| Formula | Theory | Spacing [Å] |
|---|---|---|
| Au(111) on SiO2(111) (α-cristobalite structure) | r2SCAN+rVV10 | 2.82 |